Computed values

[r2SCAN+rVV10] AlN(10-10), with one NH2 on each top Al and one H on each top N, after replacing 2.2 NH2 per nm² by Cl, A = 0.93 nm² per surface cell: average Bader charge on added Cl atoms coordinated to 1 Al = -0.83 e, average Cl–Al bond length of added Cl bonded to 1 Al = 2.172 angstrom
[r2SCAN+rVV10] initially bare anatase TiO2(101), after replacing 2.6 O per nm² by S, A = 1.16 nm² per surface cell: average Bader charge on added S atoms coordinated to 2 Ti = -0.84 e, average S–Ti bond length of added S bonded to 2 Ti = 2.306 angstrom
[r2SCAN+rVV10] restructured pre-fluorinated wurtzite ZnO(101̄0) carrying F, following adsorption of 3.0 HF nm⁻², A = 1.34 nm² per surface cell (remark: a rebuilt layer, which a real surface needn't reach): mean q_Bader of added F (bound to 3 Zn, at least one of them > 0.6 Å above the F) = -0.79 e, average distance between added F and its bonded Zn neighbors (3 in all, at least one more than 0.6 Å above it) = 2.057 angstrom